amorphous Si3N4 film surface with NH2 and NH site densities of 4.3 and 4.3 nm⁻², respectively, PCl3 adsorbed, 1.16 nm² cell; transition-state theory on ωB97M-V//r²SCAN+rVV10 (remark: not checked against measurements; one patch of a glass that a learned potential made; the adsorbed molecule has a nearly broken bond; the slab has a lower form); Arrhenius desorption activation energy of the intact molecule at 250 °C: 0.77 eV; log10[k_des,mol (s⁻¹)] at 150 °C: 7.7; log10[k_des,mol (s⁻¹)] at 250 °C: 9.5; log10[k_des,mol (s⁻¹)] at 350 °C: 10.6; log10[k_des,mol (s⁻¹)] at 450 °C: 11.5
gas-phase dissociation PdH(acac) → PdH + acac, acac: acetylacetonato; PBE0-D3(BJ)//ωB97X-D3(BJ) (remark: not checked against measurements); ΔE_diss(0 K): 2.47 eV
zinc-blende indium(III) antimonide (space group F-43m), substitutional carbon impurity at the antimony site; r²SCAN+rVV10; Bader charge of the C atom in charge state -1: -1.29 e
cyclo[CH2CH2CH2CH2CHCH] adsorbed on the mixed Ru/Si-terminated (110) surface of CsCl-type RuSi; r²SCAN+rVV10//rev-vdW-DF2 (remark: the same calculation in rev-vdW-DF2 missed its lab check); adsorption energy E_ads (negative = bound): -1.04 eV; formation energy referenced to gas-phase CH4 and H2: 4.88 eV
amorphous SiO2 with 4.1 F/nm², ligand transfer F* + Si(CH3)4 → CH3* + SiF(CH3)3, which hands CH3 to a top Si atom (originally bonded to 3 O and 1 F), 1.45 nm² cell; transition-state theory on ωB97M-V//r²SCAN+rVV10 (remark: r2SCAN+rVV10 missed its lab check on barriers; one patch of a glass that a learned potential made); log10 k (k in s⁻¹) at 150 °C, starting from the adsorbed state: -18.7; log10 k (k in s⁻¹) at 250 °C, starting from the adsorbed state: -12.8; log10 k (k in s⁻¹) at 350 °C, starting from the adsorbed state: -8.8
the product complex of the gas-phase reaction NH3 + Si(OCH3)(OSiH3)3 → Si(OH)(OSiH3)3 + CH3NH2, singlet; second reactant: a molecular model of a methoxy group; surface modeled: silica; r²SCAN-D4//ωB97X-D3(BJ) (remark: not checked against measurements); H(298 K) − ΣH(free reactants, 298 K): -54.1 kJ/mol
a shorted capacitor of wurtzite Al0.67Sc0.33N (0001) between Ir-ended IrAl(001) electrodes, 8 cation planes thick, ordered alloy with zigzag chains of the rarer cation, CsCl-type IrAl strained to fit the film, abrupt single-domain model; r²SCAN+rVV10 (remark: not checked against measurements; the electrode is strained by up to 5.7%); zero-field P_z of the mid-film structure (layered hexagonal reference): 103.5 μC/cm2; electric displacement at the centre of the film: 102.1 μC/cm2; ε_zz at the film center (relative to bulk at the same in-plane lattice): -0.3 %
amorphous InGaZnO4 of low density (5.53 g/cm³), In atom (neighbours O at 2.05, 2.09, 2.11, 2.15 and 2.49 Å; nearest metal Ga at 3.04 Å; 3.69 Å from the defect) at an O vacancy holding one H (charge 0; as H on metal; the missing O was bonded to 2 In and 1 Zn; nearest metals Zn at 1.9 Å, In at 2.2 Å, In at 2.2 Å, In at 3.2 Å and Zn at 3.2 Å); r2SCAN (remark: not checked against measurements; a learned potential made the glass; it may ionize in a larger cell; this method's Ga and In couplings were 30 to 70% too small in two measured radicals; the isotropic part lacks core polarization; this form is never the stable one in HSE06); isotropic hyperfine parameter a for In-115: 69.2 MHz; principal ¹¹⁵In hyperfine coupling constant of least magnitude: 67.8 MHz; ¹¹⁵In hyperfine coupling tensor principal component (intermediate in magnitude): 68.0 MHz; largest-magnitude principal value of the ¹¹⁵In hyperfine tensor: 71.8 MHz